DFT results

With r²SCAN+rVV10, we obtain for an isolated slab with 6 metal-atom layers built from bulk P21/c ZrO2 in the (001) orientation (1 Ti_Zr in a bare 2×1 cell of 54 Å², dopants in the first cation layer) (remark: not checked against measurements; the k-mesh can miss a band edge) a depth of the valence band maximum below the vacuum level of the face near the dopants of 8.02 eV, a far-side ionization potential (IP) of 8.11 eV, an electron affinity E_ea of the film face nearer the dopant atoms of 3.88 eV, a far-side electron affinity of 3.98 eV and a calculated electronic band gap (counting any surface states) of 4.14 eV.
With HSE06 on r²SCAN+rVV10 geometries, we obtain for a free-standing (100) film of 6 cation layers cut from cubic (fluorite, Fm-3m) CeO2 (with 1 × (O replaced by NH) on each face per 29 Å² cell) (remark: not checked against measurements; sensitive to the arrangement of H; the k-mesh can miss a band edge) an E_vac − E_VBM averaged over both surfaces of 6.19 eV, an average electron affinity (EA) of the top and bottom surfaces of 4.07 eV and a calculated electronic band gap (counting any surface states) of 2.12 eV.
Calculations on a slab model of the orthorhombic Pca21 Hf0.5Zr0.5O2 (111) surface (free-standing, 6 cation layers) (polar axis c, Hf and Zr in alternate planes, with 1 × (OH⁻ added on the positive face and H⁺ added on the negative face), doped with 1 Ge for Hf per 45 Å² cell, dopants in the outermost cation layer at the polarization's negative face) with r²SCAN+rVV10 (remark: not checked against measurements; includes a lasting rearrangement of the host; sensitive to the arrangement of H; the k-mesh can miss a band edge) yield an ionization potential of the positively poled surface of 6.58 eV, a VBM depth below the vacuum level of the negative polar face of 5.99 eV, an electron affinity (positive polarization face) of 2.95 eV, an electron affinity (negative polarization face) of 2.36 eV and a calculated electronic band gap (counting any surface states) of 3.63 eV.
Calculations on a free-standing (101) slab of tetragonal (P42/nmc) HfO2 with 8 cation layers (4 O removed from each face of the 45 Å² slab cell with 2 F added for each one, indexed using cell edges of 3.6, 3.6 and 5.2 Å) with r²SCAN+rVV10 (remark: the same calculation in HSE06 missed its lab check; it may have no barrier to the lower form; only metastable; the k-mesh can miss a band edge) yield an E_vac − E_VBM(bulk) on the side with the higher vacuum level of 10.00 eV and an E_vac − E_VBM(bulk) on the side with the lower vacuum level of 9.96 eV.
Calculations on a slab model of the orthorhombic Pca21 ZrO2 (100) surface (free-standing, 6 cation layers) (polar axis c, 1×2 cell, bare, 1 Al for Zr and 1 F for O per 51 Å² cell, dopants in the second cation layer) with one-shot HSE06 on r²SCAN+rVV10 orbitals and geometries (remark: not checked against measurements; the k-mesh can miss a band edge) yield a depth of the valence band maximum below the vacuum level of the face near the dopants of 8.69 eV, a far-side ionization potential (IP) of 8.35 eV, an electron affinity E_ea of the film face nearer the dopant atoms of 3.47 eV, a far-side electron affinity of 3.12 eV and a calculated electronic band gap (counting any surface states) of 5.22 eV.
With r²SCAN+rVV10, we obtain for a free-standing (112) slab of tetragonal (P42/nmc) Hf0.5Zr0.5O2 with 8 cation layers (top and bottom each with 1 NH instead of O per 37 Å² cell, alternating atomic layers of Hf and Zr, (hkl) in the 3.6 × 3.6 × 5.2 Å setting) (remark: the same calculation in HSE06 missed its lab check; it may have no barrier to the lower form; sensitive to the arrangement of H; only metastable; the k-mesh can miss a band edge) an ionisation energy from the bulk band edge (mean of both faces) of 6.59 eV.
Calculations on a free-standing (-111) film of 6 cation layers cut from monoclinic (P21/c) Hf0.5Zr0.5O2 (Hf and Zr in alternate planes, bare, doped with 1 La for Hf and 1 F for O per 44 Å² cell, dopants in the outermost cation layer) with r²SCAN+rVV10 (remark: not checked against measurements; the k-mesh can miss a band edge) yield a depth of the valence band maximum below the vacuum level of the face near the dopants of 5.91 eV, a far-side ionization potential (IP) of 6.83 eV, an electron affinity E_ea of the film face nearer the dopant atoms of 1.98 eV, a far-side electron affinity of 2.90 eV and a calculated electronic band gap (counting any surface states) of 3.94 eV.
With r²SCAN+rVV10, we obtain for an isolated slab with 6 metal-atom layers built from bulk P21/c ZrO2 in the (-111) orientation (2×1 surface cell, unpassivated surfaces, 2 La_Zr and 1 V_O per 89 Å² supercell, dopants in the central layers of the slab) (remark: not checked against measurements; the k-mesh can miss a band edge) an ionisation energy I measured to the upper of the slab's two vacuum levels of 6.86 eV, an ionization energy of the surface with the lower vacuum level of 6.54 eV, an electron affinity (E_vac − E_C), higher-E_vac face of 3.09 eV, an electron affinity (E_vac − E_C), lower-E_vac surface of 2.77 eV and a calculated electronic band gap (counting any surface states) of 3.77 eV.
Calculations on a free-standing (101) film of 6 cation layers cut from tetragonal (P42/nmc) ZrO2 (indexed on a 3.6 × 3.6 × 5.2 Å cell, with 2 H2O taken up on each face, doped with 1 Si for Zr per 45 Å² cell, dopants in the middle layers) with one-shot HSE06 on r²SCAN+rVV10 orbitals and geometries (remark: not checked against measurements; sensitive to the arrangement of H; the k-mesh can miss a band edge) yield an E_vac − E_VBM averaged over both surfaces of 7.60 eV, an average electron affinity (EA) of the top and bottom surfaces of 1.76 eV and a calculated electronic band gap (counting any surface states) of 5.84 eV.
With r²SCAN+rVV10, we obtain for a free-standing (211) film of 5 cation layers cut from antipolar orthorhombic (Pbca) ZrO2 (indexed on a 10.1 × 5.3 × 5.1 Å cell, with 4 × (O replaced by 2 F) on each face per 91 Å² cell) (remark: not checked against measurements; the k-mesh can miss a band edge) an E_vac − E_VBM averaged over both surfaces of 8.25 eV, an average electron affinity (EA) of the top and bottom surfaces of 3.87 eV and a calculated electronic band gap (counting any surface states) of 4.38 eV.
Calculations on a freestanding (10-10)-oriented film of wurtzite AlN (P63mc, 6 cation layers thick) (1 Y_Al in a bare 3×2 cell of 92 Å², dopants in the innermost layers) with r²SCAN+rVV10 (remark: not checked against measurements; the k-mesh can miss a band edge) yield an ionisation energy I measured to the upper of the slab's two vacuum levels of 5.85 eV, an ionization energy of the surface with the lower vacuum level of 5.77 eV, an electron affinity (E_vac − E_C), higher-E_vac face of 2.68 eV, an electron affinity (E_vac − E_C), lower-E_vac surface of 2.60 eV and a calculated electronic band gap (counting any surface states) of 3.17 eV.
Calculations on a freestanding (0001)-oriented film of wurtzite AlN (P63mc, 7 cation layers thick) (2×2 periodicity with 3 × (OH⁻ on the positive-polarization face + H⁺ on the negative-polarization face), Lu_Al doping of 1 per 33 Å² cell in the outermost cation layer at the positive-polarization face) with r²SCAN+rVV10 (remark: not checked against measurements; includes a lasting rearrangement of the host; sensitive to the arrangement of H; the k-mesh can miss a band edge; 4f levels left out) yield an ionization potential of the positively poled surface of 4.94 eV, a VBM depth below the vacuum level of the negative polar face of 3.30 eV, an electron affinity (positive polarization face) of 2.42 eV, an electron affinity (negative polarization face) of 0.79 eV and a calculated electronic band gap (counting any surface states) of 2.52 eV.